DFT results

formula, functional, remark, result
"a-HfO2 with a crystalline TaTi metal gate, with 2 interfacial O atoms per nm²", r2SCAN meta-GGA, a learned potential made the glass; this method failed its lab check, effective work function 3.635 eV
amorphous LaSmO3 on GaN, r2SCAN with hybrid band edges, a learned potential made the glass; this method failed a lab check: barrier for electrons; 4f levels left out, electron barrier 1.788 eV
ZrNi2Ga on a zinc oxide (0001) substrate, r2SCAN meta-GGA, -, interface energy -1.79 J/m²
"a-ZrO2 with a crystalline MoTiN2 metal gate, with 2 interfacial O atoms per nm²", r2SCAN meta-GGA, a learned potential made the glass, work function of the parted electrode 4.713 eV; unrelaxed work of separation 3.514 J/m²
orthorhombic perovskite gadolinium orthogallate (001) on palmierite-type barium orthovanadate (01-12), r2SCAN+rVV10, -, work of separation 1.46 J/m²; shortest distance across 2.29 Å; interface dipole 1.20 eV
P63/mmc MnAs(10-10) on Pbam Ca2SnO4(101), r2SCAN+rVV10, -, shortest distance across 1.87 Å; interface dipole 1.82 eV
D03-ordered triiron aluminide (110) on tetragonal AlInP2 (100) [zincblende (110)], r2SCAN+rVV10, -, shortest distance across 2.27 Å; interface dipole 0.39 eV
tetragonal zinc silicon arsenide (110)/B3 beryllium telluride (110) heterointerface, r2SCAN+rVV10 with dielectric-dependent hybrid r2SCAN band edges, not checked against measurements, valence offset (film less substrate) 0.28 eV; conduction offset (film less substrate) -0.67 eV
sodium tantalate/KxNa1−xTaO3 (x = 0.5) heterojunction on NaTaO3(001), a dielectric-dependent hybrid + SOC, this method failed a lab check: barrier for electrons, electron barrier from the first layer into the second -0.270 eV
cubic copper niobium sulfide (110)/cubic aluminum phosphide (110) heterointerface, r2SCAN+rVV10 with HSE06 band edges, -, valence offset (film less substrate) -0.04 eV; conduction offset (film less substrate) 0.27 eV
iridium oxide on a c-BN (001) substrate, r2SCAN meta-GGA, -, interface energy -1.37 J/m²
lanthanum tristannide on an aluminum arsenide (110) substrate, r2SCAN meta-GGA, -, interface energy 0.48 J/m²
AgMg(110) on MgF2(100) (rutile structure), r2SCAN+rVV10, this method failed a lab check: a work of adhesion's change between two substrates, work of separation 0.42 J/m²; work of adhesion (at most twice the metal's surface energy) 0.42 J/m²; contact angle 128 degrees
rhombohedral neodymium aluminate (01-12) on hexagonal gallium nitride (11-20), r2SCAN+rVV10, -, shortest distance across 1.86 Å
ZrIr2 on a zinc oxide (10-10) substrate, r2SCAN with HSE06 band edges, this method failed its lab check, electron barrier -0.46 eV; hole barrier 2.96 eV
hexagonal nickel antimonide (10-10) deposited on cubic ScAuSn (110), r2SCAN+rVV10 with HSE06 band edges, this method failed a lab check: a barrier's change between two metals on one substrate, electron barrier 0.29 eV; hole barrier -0.13 eV
In0.1875Al0.625Ga0.1875N/AlxGa1−xN (x = 0.125) heterojunction on GaN(10−10), HSE06 + SOC, this method failed a lab check: barrier for holes, hole barrier from the first layer into the second -0.208 eV
hafnium disulfide/PbFI bilayer, HSE06 with r2SCAN's spin-orbit shift, -, computed lower sheet's gap 2.774 eV; computed upper sheet's gap 2.007 eV
Pm-3m Ti3AlC(111) on Cm InGa3N4(010) [wurtzite (11-20)], r2SCAN+rVV10, -, shortest distance across 1.99 Å; interface dipole 0.58 eV
cubic erbium antimonide (100) on silica (001) [I-42d], r2SCAN+rVV10, -, shortest distance across 2.00 Å
cobalt (10-10)–bismuth selenide monolayer interface, r2SCAN+rVV10, the sheet didn't stay whole, unrelaxed work of separation 2.878 J/m²; spacing 1.989 Å; work function of the contact 4.817 eV; change of vacuum level on adding the sheet 0.141 eV
a-HfO2 with a crystalline tantalum metal gate, r2SCAN meta-GGA, a learned potential made the glass; this method failed its lab check, effective work function 3.825 eV
a-Si0.5Ta0.5O1.93N0.21 on a 4H-SiC substrate, r2SCAN with hybrid band edges, a learned potential made the glass, hole barrier 2.089 eV
tetragonal gold(I) iodide (001) on β-SiB3 (100), r2SCAN+rVV10, -, work of separation 1.94 J/m²; shortest distance across 2.16 Å; interface dipole 0.25 eV